First-principles data

According to rMS-RPBEl, Sr2Pd2Ga [C2/c] (remark: doubtful: it includes the strain energy of another functional's geometry) has a ΔH_f of -0.63 eV/atom.
According to HSE06, AuAl8 [I4/mmm] (remark: doubtful: it includes the strain energy of another functional's geometry) has a ΔH_f of -0.07 eV/atom.
According to PBEsol, Ti5O [C2/c] has a ΔH_f of -1.00 eV/atom.
At the vdW-DF2 level, BaAgCrTe3 [P21/m] (remark: doubtful: it includes the strain energy of another functional's geometry) shows a ΔH_f of -0.55 eV/atom.
According to PBEsol, YAg8 [I4/mmm] has a ΔH_f of -0.07 eV/atom.
According to MACE-MPA-0 (machine-learned potential), Pd6SiSb2 [P-62m] has a ΔH_f of -0.54 eV/atom.
At the AM05 level, LaCoC2 [Cc] (remark: doubtful: it includes the strain energy of another functional's geometry) shows a ΔH_f of -0.29 eV/atom.
According to PET-OMAD-S (machine-learned potential), Ru3Ga [P63/mmc] has a ΔH_f of 0.05 eV/atom.
According to LAK, Ca4CuAg3Te4F4 [I-42m] (remark: doubtful: it includes the strain energy of another functional's geometry) has a ΔH_f of -2.04 eV/atom.
At the r2SCAN level, MgGa5O8 [F-43m] shows a ΔH_f of -2.11 eV/atom.
According to MACE-MPA-0 (machine-learned potential), Ti6C5O [C2/m] has a ΔH_f of -1.20 eV/atom.
According to HSE06, Ni8CuAu [C2/m] (remark: doubtful: the cell isn't fully relaxed) has a ΔH_f of -0.05 eV/atom.